Calculated properties

1. ScSbO4 in P2_1/c: G0W0 from r²SCAN calculated QP gap at the G0W0 level 4.69 eV
2. Cu6GaGe in Pmm2: r2SCAN meta-GGA calculated energy gap 0.00 eV
3. Lu6MgPt7 in R-3: MS2 magnetization M 0.00 μ_B/atom
4. Pd33Se4 in Amm2: r²SCAN+rVV10 (remark: the magnetic order is undecided) largest atom-resolved magnetic moment 0.46 μ_B, net magnetization 0.17 T, magnitude of the spin polarisation P at the Fermi energy 56 %
5. Co3Ni2AuTe2 in P3m1: r2SCAN meta-GGA bulk modulus 40 GPa
6. Y3Ni2ZnN in Fd-3m: r2SCAN meta-GGA shear modulus 48 GPa, Young's modulus 125 GPa
7. Sn2SbTe in P4/nmm: r²SCAN+rVV10 D_calc 6.78 g/cm^3, energy above the convex hull of competing phases 20 meV/atom, cohesive energy per atom 3.19 eV per atom, N(EF) 0.35 per eV per atom
8. CsScO2 in P2_1/m: r²SCAN+rVV10 calculated lowest direct bandgap 3.40 eV
9. Tl2CS3 in Cmcm: r²SCAN+rVV10 E_f -0.07 eV per atom; vs observed: Tl2CS3 (phase not stated): formation enthalpy = -87.9 kJ/mol (298 K)
10. Sc5Ni8B6C7 in I4/mmm: r2SCAN meta-GGA calculated energy gap 0.00 eV
11. CsSr3Zn3Si20 in P4_2/mmc: r2SCAN meta-GGA E_f -0.18 eV per atom
12. ScReC2 in P6_3/mmc: r2SCAN meta-GGA magnetization M 0.00 μ_B/atom
13. AlBO3 in Pnma: r2SCAN meta-GGA D_calc 3.49 g/cm^3, energy above the convex hull of competing phases 49 meV/atom, cohesive energy per atom 6.57 eV per atom
14. ordered BeGe0.5Si0.5As2 in Cc: r²SCAN+rVV10 D_calc 4.53 g/cm^3, cohesive energy per atom 3.87 eV per atom
15. ZrPo2 in P-3m1: r²SCAN+D4 shear modulus 16 GPa, Young's modulus 39 GPa
16. Ba2Th3CSb3 in P63/mcm, (10-12) surface: r2SCAN meta-GGA surface energy σ 0.52 J/m2